First-principles data

crystal	symmetry	system	theory	remark	result
CuAlTe2	Pm, No. 6	-	rev-vdW-DF2	-	bulk modulus 24 GPa
PbMn2F6	P-31m, No. 162	-	HSE	-	calculated bandgap 4.5 eV
Ta2Se5	Pmmn, No. 59	-3% biaxial strain parallel to (001)	GLLB-SC	doubtful	direction-averaged hole mass mh (harmonic mean) 0.599 m_0
Sn	Cmcm, No. 63	+3% biaxial strain parallel to (001)	GGA-PBEsol	-	density of states N(E) averaged over approximately EF ± 0.4 eV 0.161 states/eV per atom; total energy per atom referenced to zero strain 15.60 meV/atom; direction-averaged in-plane stress σip (positive for tension) 2.099 GPa
Ba4PbBr10	I4/m	-	HSE	-	ΔEf -2.2 eV per atom
IrCo11	P-62m, No. 189	-	GGA-PBEsol	-	net magnetic moment μ 1.5 μ_B/atom
Ag5Se2Cl	C2/m, No. 12	-	GGA-PBEsol	doubtful: it relaxed to a cell whose proportions differ from the given one's by over 8%	cell volume per atom 20 Å³/atom
C18H16N2O4	P-1, No. 2	-2% biaxial strain parallel to (100)	HSE06+D3	-	calculated bandgap 3.5 eV
Mg4FeSTe4	I-4	-	HSE	-	net magnetic moment μ 0.4 μ_B/atom
LaYNi2Ge4	Amm2, No. 38	-0.75% biaxial strain parallel to (001)	r²SCAN	-	longest center-to-vertex distance in the La coordination polyhedron 3.589 Å; strain component in the direction normal to (001) 0.695 %
Ni3Ge	P6_3/mmc, No. 194	-	PET-OMat-S (machine-learned potential)	-	cell volume per atom 11 Å³/atom
CdMg4S3Te2	Imm2	-	HSE	-	calculated bandgap 2.3 eV